DFT results

Within B2GP-PLYP-D3(BJ)//ωB97X-D3(BJ), electron-impact ion-pair formation from gas-phase Ni(PF3)2 yielding Ni(PF3)⁺ and PF3⁻ (remark: not checked against measurements; the double hybrid and the other functionals disagree) is found to have a thermochemical threshold Eth(0 K) of 10.53 eV.
Within PBE0-D3(BJ)//ωB97X-D3(BJ), electron-impact ion-pair formation from gas-phase CF3CH2CF3 yielding rearranged CF3CH2⁺ and the CF3⁻ anion (parent molecule: 1,1,1,3,3,3-hexafluoropropane) (remark: not checked against measurements) is found to have a thermochemical threshold Eth(0 K) of 11.44 eV.
Within ωB97M-V//ωB97X-D3(BJ), the gas-phase ion-pair formation e⁻ + Zn(OH)(acac) → Zn(acac)⁺ + OH⁻ + e⁻ (acac: acetylacetonato) (remark: not checked against measurements) is found to have a thermochemical threshold Eth(0 K) of 9.27 eV.
the gas-phase dissociative electron attachment e⁻ + ZrCp → Zr + Cp⁻ was studied in r2SCAN-D4//ωB97X-D3(BJ) (remark: not checked against measurements; a ground state's spin is unsure; an atom's spin-orbit lowering may be too small), where its thermochemical threshold Eth(0 K) equals 2.60 eV.
Within PBE0-D3(BJ)//ωB97X-D3(BJ), the gas-phase dissociative ionization e⁻ + tBuOH → CH3C(CH2)(CH3)OH + H⁺ + 2 e⁻ (parent molecule: tert-butanol) is found to have a thermochemical threshold Eth(0 K) of 17.83 eV.
Within CCSD(T)//ωB97X-D3(BJ), the gas-phase dissociative electron attachment e⁻ + Me2NNH2 → CH3N(CH2)NH2 + H⁻ (parent molecule: 1,1-dimethylhydrazine) (remark: not checked against measurements) is found to have a thermochemical threshold Eth(0 K) of 3.24 eV.
Within ωB97M-V//ωB97X-D3(BJ), the electron-impact fragmentation of SnFI2 gas into a rearranged SnI2⁺ cation and the atomic anion F⁻ (remark: not checked against measurements) is found to have a thermochemical threshold Eth(0 K) of 8.59 eV.
Within PBE0-D3(BJ)//ωB97X-D3(BJ), the gas-phase dissociative electron attachment e⁻ + Hf(MeCp)2(OMe) → Hf(MeCp)2 + OCH3⁻ (remark: not checked against measurements; a ground state's spin is unsure) is found to have a thermochemical threshold Eth(0 K) of 3.50 eV.
Within B2GP-PLYP-D3(BJ)//ωB97X-D3(BJ), the gas-phase dissociative electron attachment e⁻ + AsH2Ph → AsH2 + Ph⁻ (remark: not checked against measurements) is found to have a thermochemical threshold Eth(0 K) of 2.09 eV.
Within r2SCAN-D4//ωB97X-D3(BJ), the gas-phase dissociative electron attachment e⁻ + RuEt(CO) → Ru(CO) + C2H5⁻ (remark: not checked against measurements) is found to have a thermochemical threshold Eth(0 K) of 2.81 eV.
the gas-phase ion-pair formation e⁻ + AlMe2(dmp) → AlMe2⁻ + dmp⁺ (rearranged) + e⁻ (dmp: 3-dimethylaminopropyl) was studied in PBE0-D3(BJ)//ωB97X-D3(BJ) (remark: not checked against measurements), where its thermochemical threshold Eth(0 K) equals 8.45 eV.
the electron-attachment-induced fragmentation of vapor-phase PH2 into PH⁻ and neutral H was studied in CCSD(T)//ωB97X-D3(BJ) (remark: not checked against measurements), where its thermochemical threshold Eth(0 K) equals 2.27 eV.
Within B2GP-PLYP-D3(BJ)//ωB97X-D3(BJ), the gas-phase ion-pair formation e⁻ + Hthd → (CH3)2CC(OH)CHC(O)C(CH3)3⁺ (rearranged) + CH3⁻ + e⁻ (parent molecule: 2,2,6,6-tetramethyl-3,5-heptanedione (enol)) (remark: not checked against measurements) is found to have a thermochemical threshold Eth(0 K) of 8.82 eV.
Within ωB97M-V//ωB97X-D3(BJ), the gas-phase ion-pair formation e⁻ + LaCl2(OiPr) → LaCl2⁺ + OiPr⁻ + e⁻ (remark: not checked against measurements) is found to have a thermochemical threshold Eth(0 K) of 9.25 eV.
Within CCSD(T)//ωB97X-D3(BJ), the gas-phase ion-pair formation e⁻ + SiMe2(OEt) → SiMe(OEt)⁺ + CH3⁻ + e⁻ (remark: not checked against measurements) is found to have a thermochemical threshold Eth(0 K) of 9.99 eV.
Within ωB97M-V//ωB97X-D3(BJ), the gas-phase dissociative ionization e⁻ + NBr3 → NBr2 + Br⁺ + 2 e⁻ (remark: not checked against measurements) is found to have a thermochemical threshold Eth(0 K) of 12.82 eV.
Within PBE0-D3(BJ)//ωB97X-D3(BJ), the gas-phase ion-pair formation e⁻ + SeCl(SMe) → SeCl⁻ + SMe⁺ + e⁻ (remark: not checked against measurements) is found to have a thermochemical threshold Eth(0 K) of 9.25 eV.
Within CCSD(T)//ωB97X-D3(BJ), the gas-phase DI channel e⁻ + SbH2 → 2e⁻ + SbH⁺ + H (remark: not checked against measurements) is found to have a thermochemical threshold Eth(0 K) of 11.20 eV.
the gas-phase dissociative electron attachment e⁻ + GeMe3(NHMe) → GeMe2(NHMe)⁻ + CH3 was studied in B2GP-PLYP-D3(BJ)//ωB97X-D3(BJ) (remark: not checked against measurements), where its thermochemical threshold Eth(0 K) equals 2.07 eV.
Within PBE0-D3(BJ)//ωB97X-D3(BJ), the gas-phase dissociative ionization e⁻ + CH2(SiCl3)2 → SiCl3CH2 + SiCl3⁺ + 2 e⁻ (parent molecule: bis(trichlorosilyl)methane) (remark: not checked against measurements) is found to have a thermochemical threshold Eth(0 K) of 11.76 eV.
Within PBE0-D3(BJ)//ωB97X-D3(BJ), the gas-phase ion-pair formation e⁻ + FeF(CO) → FeF⁻ + CO⁺ + e⁻ (remark: not checked against measurements) is found to have a thermochemical threshold Eth(0 K) of 14.05 eV.
Within r2SCAN-D4//ωB97X-D3(BJ), the process e⁻ + CF3CH2OH → CF3 + CH2OH⁻ (dissociative attachment, gas phase) (parent molecule: 2,2,2-trifluoroethanol) (remark: not checked against measurements) is found to have a thermochemical threshold Eth(0 K) of 4.15 eV.
the gas-phase dissociative electron attachment e⁻ + W(PF3) → W⁻ + PF3 was studied in r2SCAN-D4//ωB97X-D3(BJ) (remark: not checked against measurements; includes a large, rough spin-orbit shift; a ground state's spin is unsure), where its thermochemical threshold Eth(0 K) equals 0.39 eV.
Within B2GP-PLYP-D3(BJ)//ωB97X-D3(BJ), the gas-phase dissociative electron attachment e⁻ + Ge(NMe2)4 → Ge(NMe2)3⁻ + NMe2 (remark: not checked against measurements) is found to have a thermochemical threshold Eth(0 K) of 1.40 eV.
the process e⁻ + GeH2(OH) → GeH2 + OH⁻ (dissociative attachment, gas phase) was studied in CCSD(T)//ωB97X-D3(BJ) (remark: not checked against measurements), where its thermochemical threshold Eth(0 K) equals 1.37 eV.
Within ωB97M-V//ωB97X-D3(BJ), the gas-phase ion-pair formation e⁻ + Hf(NMe2)3(NEtMe) → Hf(NMe2)2(NEtMe)⁺ + NMe2⁻ + e⁻ (remark: not checked against measurements) is found to have a thermochemical threshold Eth(0 K) of 8.91 eV.
the gas-phase dissociative ionization e⁻ + TiCpH2 → TiCpH⁺ + H + 2 e⁻ was studied in CCSD(T)//ωB97X-D3(BJ) (remark: not checked against measurements), where its thermochemical threshold Eth(0 K) equals 9.16 eV.
the gas-phase dissociative electron attachment e⁻ + AlH2(nPr) → AlH(nPr)⁻ + H was studied in CCSD(T)//ωB97X-D3(BJ) (remark: not checked against measurements), where its thermochemical threshold Eth(0 K) equals 2.52 eV.
the gas-phase dissociative ionization e⁻ + AlCl2(AsH3) → AlCl2 + AsH3⁺ + 2 e⁻ was studied in ωB97M-V//ωB97X-D3(BJ) (remark: not checked against measurements), where its thermochemical threshold Eth(0 K) equals 10.07 eV.
Within CCSD(T)//ωB97X-D3(BJ), the gas-phase dissociative electron attachment e⁻ + CHClI → CHCl⁻ + I (remark: not checked against measurements) is found to have a thermochemical threshold Eth(0 K) of 1.08 eV.
the gas-phase dissociative electron attachment e⁻ + ZnCl(hfac) → ZnCl + hfac⁻ (hfac: hexafluoroacetylacetonato) was studied in B2GP-PLYP-D3(BJ)//ωB97X-D3(BJ) (remark: not checked against measurements), where its thermochemical threshold Eth(0 K) equals 0.26 eV.
the gas-phase dissociative ionization e⁻ + GaMe3(SMe2) → GaMe2(SMe2) + CH3⁺ + 2 e⁻ was studied in PBE0-D3(BJ)//ωB97X-D3(BJ) (remark: not checked against measurements), where its thermochemical threshold Eth(0 K) equals 13.15 eV.